Calculated properties

YGa6 (P4/nbm), (101) surface, 11.6 Å film by HISS => electron work function 4.11 eV
(110) orthorhombic Hf$_{2}$NiC surface (No. 63), 16.4 Å thick film by hybrid DFT (HSE06) => electron work function 3.35 eV
AgPSe (Pnma), (100) surface, 18.4 Å film by DFT-PBEsol => electron work function 4.56 eV
USi2 (I41/amd), (100) surface, 3.8 Å film by BEEF-vdW => electron work function 3.70 eV [lab value: USi2 (phase not stated): work function 3 eV (thermionic emission)]
(11-20) rhombohedral NiAgCu$_{5}$ surface (No. 160), 6.5 Å thick film by DFT-PBEsol => electron work function 4.47 eV
monoclinic W₂ReS₄Se₂ (Cm), nanosheet, 2-layer slab by rVV10 (remark: doubtful) => electron work function 4.30 eV
(311) L12 VPt$_{3}$ surface, 5.8 Å thick film by DFT (r2SCAN) (remark: doubtful) => electron work function 4.93 eV
(110) tetragonal Mg$_{2}$ScZn surface (No. 99), 17.8 Å thick film by DFT (LDA) => electron work function 3.73 eV
(0001) trigonal Au$_{6}$GeBi$_{2}$ surface (No. 164), 11.6 Å thick film by DFT-PBEsol => electron work function 4.92 eV
(11-20) trigonal MnFe$_{2}$Ni surface (No. 156), 4.9 Å thick film by DFT-PBEsol (remark: doubtful) => electron work function 4.16 eV
Sc$_{4}$TiSb$_{5}$, thin film exposing the (001) face, parent-cubic {100} orientation, thickness of about 14 Å, with replacement of the outermost scandium by yttrium by DFT-PBEsol => electron work function 4.00 eV
(110) monoclinic PtPdZn$_{4}$ surface (No. 12), 13.4 Å thick film by DFT-PBEsol => electron work function 4.34 eV
(100) triclinic Sc$_{8}$Hf$_{2}$Zr surface (No. 2), 15.8 Å thick film by hybrid DFT (HSE06) => electron work function 2.96 eV
(001) orthorhombic Hf$_{2}$Au$_{8}$Zn surface (No. 71), 19.0 Å thick film by mBEEF => electron work function 4.39 eV
(101) tetragonal LaCr$_{2}$P$_{2}$ surface (No. 139), 10.7 Å thick film by rev-vdW-DF2 (remark: doubtful) => electron work function 4.52 eV
RhCo4 (R-3m), (0001) surface, 10.1 Å film by DFT (r2SCAN) => electron work function 4.90 eV
(101) tetragonal MgSc$_{4}$Al$_{5}$ surface (No. 123), 12.5 Å thick film by HSEsol => electron work function 3.68 eV
(101) tetragonal Ta$_{2}$VMo$_{3}$ surface (No. 123), 9.0 Å thick film by hybrid DFT (HSE06) => electron work function 3.72 eV
(100) orthorhombic Ta$_{3}$Mo surface (No. 51), 9.2 Å thick film by hybrid DFT (HSE06) => electron work function 4.86 eV
(001) monoclinic In$_{2}$PSb surface (No. 11), 10.8 Å thick film by DFT-PBEsol => electron work function 4.12 eV
(0001) hexagonal Ni$_{3}$Fe surface (No. 194), 8.0 Å thick film by DFT-PBEsol => electron work function 5.18 eV
(110) tetragonal TaNb$_{2}$W$_{3}$ surface (No. 123), 9.1 Å thick film by optPBE-vdW => electron work function 4.78 eV
PtPd4Cu4 (I4/mmm), (100) surface, 8.0 Å film by DFT-PBEsol => electron work function 4.92 eV
(100) tetragonal TaCo$_{2}$Al$_{5}$ surface (No. 139), 5.8 Å thick film by r2SCAN+rVV10 => electron work function 4.69 eV